freestanding ZrO2 membrane with (100) faces and 6 cation layers, derived from the centrosymmetric Pbcn polymorph, indexed in a 5.0 × 5.6 × 5.2 Å basis, double-sided replacement of oxygen with NH, 1 per side per 29 Å² cell by HSE06 on r²SCAN+rVV10 geometries (remark: not checked against measurements; the Pbcn crystal isn't quite a minimum; it may have no barrier to the lower form; sensitive to the arrangement of H; only metastable; the k-mesh can miss a band edge) => electron affinity (from the bulk band edge, mean of both faces) 1.22 eV
freestanding (001)-oriented film of TiO2 in the α-PbO2 structure (Pbcn, 6 cation layers thick), indexed using lattice parameters 4.5, 5.5 and 4.9 Å, 2×1 simulation cell, 2 HF per 50 Å² added to each of the two surfaces by one-shot HSE06 on r²SCAN+rVV10 orbitals and geometries (remark: not checked against measurements; sensitive to the arrangement of H; one-shot gaps come out too wide in this compound; the k-mesh can miss a band edge) => electron affinity (from the bulk band edge, mean of both faces) 4.09 eV
substrate-free GeO2 film (tetragonal rutile, P42/mnm) with (101) orientation and 6 layers of cations, 2×1 (46 Å²), 1×[O ⟶ 2 F] on each face by one-shot HSE06 on r²SCAN+rVV10 orbitals and geometries (remark: not checked against measurements; the k-mesh can miss a band edge) => electron affinity (from the bulk band edge, mean of both faces) 6.49 eV